Simulation summary

trigonal Ta$_{2}$Na$_{2}$Se$_{3}$S (P3m1) by GLLB-SC (remark: doubtful) => m$_{h}$* (harmonic average over directions) 0.776 m_e
Ag2LaYS4 (I-4m2) by HSE06 hybrid DFT => computed direct band gap 2.955 eV
antiperovskite InTi$_{3}$N, (111) plane strained biaxially by +1.2% by r2SCAN meta-GGA => a 4.200 Å, theoretical density 6.110 g/cm³, mean nearest-neighbor separation 2.268 Å, shortest Ti–neighbor distance in the first coordination shell 2.100 Å, maximum distance from Ti to its first-shell neighbors 2.100 Å, relative change in the (111) interplanar spacing -1.566 %; vs measured: unstrained InTi3N (cubic, Pm-3m): density 6.15 g/cm³ (X-ray density); unstrained InTi3N (perovskite, Pm-3m): a = 4.19 Å
tetragonal Pb$_{2}$Sn$_{2}$SeTe$_{3}$ (I4/mmm) by r2SCAN meta-GGA => formation energy per atom -0.40 eV per atom
tetragonal RuTa (P4/mmm) by r2SCAN meta-GGA => optical reflectivity at a wavelength of 589 nm 49.38 %, optical constant n at 589 nm 3.928, imaginary refractive index (589 nm) 2.599, optical constant n at 193 nm 1.487
tetragonal MgPb$_{3}$S$_{4}$ (P4/mmm), (001) plane strained biaxially by +3% by optB86b-vdW => m$_{h}$* (harmonic average over directions) 0.148 m_e
Y2Ru2O7 (Fd-3m) by PET-OMat-S (machine-learned potential) => average volume per atom 12.1 Å³ per atom
InGaS3 (P61), +2% biaxial strain in the (0001) plane by GGA-PBEsol => strain energy per atom 2.581 meV atom⁻¹, average in-plane stress (tensile positive) 0.993 GPa
SrNi2Ga2 (Fddd) by r2SCAN meta-GGA => density of electronic states g(E) within roughly 0.2 eV on either side of the Fermi level 0.547 states/eV per atom, ΔE relative to I4/mmm -19.49 meV atom⁻¹
triclinic Mo$_{4}$TaSe$_{10}$ (P1), external pressure of 1.5 GPa by DFT-LDA => computed band-gap energy 0.00 eV
SbGaCl6 (C2) by HSE06+BSE => binding energy E$_{b}$ of the lowest-energy direct exciton 1.095 eV, optical gap (lowest bright exciton) 3.440 eV, optical reflectivity at a wavelength of 589 nm 13.81 %, optical constant n at 589 nm 2.183
NiAgCu2 (P2/m) by EAM (force field) => lowest ω$_{opt}$(Γ) (< 0 if imaginary) 35.58 cm⁻¹
NbIr2Co (P4/mmm) by r2SCAN meta-GGA => density of electronic states g(E) within roughly 0.2 eV on either side of the Fermi level 0.449 states/eV per atom, average band velocity magnitude at E$_{F}$ 5.171 10⁵ m/s, Voigt–Reuss–Hill shear modulus 183.9 GPa, Hill-averaged Young's modulus 460.1 GPa, C$_{11}$ 497.8 GPa, C$_{12}$ 198.1 GPa
orthorhombic Mo$_{3}$C$_{2}$ (Cmcm) by HISS => average volume per atom 10.9 Å³ per atom
Ti2NbMn3 (P4/mmm), -0.75% uniaxial strain along [001] by PET-OMat-S (machine-learned potential) => average volume per atom 13.6 Å³ per atom
orthorhombic OF$_{2}$ (Pnma), external pressure of 2 GPa by HSEsol => computed direct band gap 5.152 eV
tetragonal NiCoCaGe$_{2}$ (I$\bar{4}$m2), (001) plane strained biaxially by -2% by DFT-LDA => computed band-gap energy 0.00 eV
monoclinic MnBa$_{2}$B$_{2}$O$_{6}$ (C2/m), AFM, alternating (010) planes by vdW-DF-cx (remark: doubtful: it includes the strain energy of another functional's geometry) => ΔE vs. FM start -12.96 meV per Mn atom
tetragonal Sn$_{2}$Mn (I4/mcm), +2.4% strain along [001], no Poisson relaxation by SCAN => net magnetic moment μ 0.84 Bohr magnetons per atom
YPtP (P-6m2) by WC => computed band-gap energy 0.00 eV
SnY4S7 (P-3m1), at 0.5 GPa by optPBE-vdW => computed direct band gap 1.655 eV
tetragonal VScCa$_{2}$O$_{6}$ (P4/mmm) by PET-OMat-S (machine-learned potential) => lowest ω$_{opt}$(Γ) (< 0 if imaginary) -395.4 cm⁻¹
tetragonal NbSbO$_{5}$ (P4/nmm) by GGA-PBEsol => C$_{33}$ 142.8 GPa, C$_{44}$ 37.89 GPa, Poisson's ratio ν$_{H}$ in the Hill approximation 0.331, longitudinal sound speed in the polycrystalline material 5.629 km/s, transverse acoustic velocity v$_{T}$ in polycrystalline form 2.828 km/s, Debye characteristic temperature from elastic data 390.9 K
tetragonal IrFe$_{4}$ (I4/m), (100) plane strained biaxially by +2.4% by GGA-PBEsol => density of electronic states g(E) within roughly 0.2 eV on either side of the Fermi level 0.925 states/eV per atom, spin polarization near the Fermi level 7.51 %, largest atomic spin magnetic moment 2.498 Bohr magnetons, average in-plane stress (tensile positive) 6.995 GPa